Mn substituting for Ru at the Σ3 (111)[1$\bar{1}$0] symmetric tilt grain boundary in CsCl-type RuAl, solute concentration per unit boundary area: 6.49 nm⁻² by DFT (r2SCAN) → shortest Mn-Ru contact 2.32 Å, shortest Mn-Al contact 2.59 Å, Bader partial charge on the Mn solute 0.01 e, Δδ$_{n}$ (normal expansion, relative to clean GB) 0.01 Å, magnetic moment of the Mn solute 3.24 μB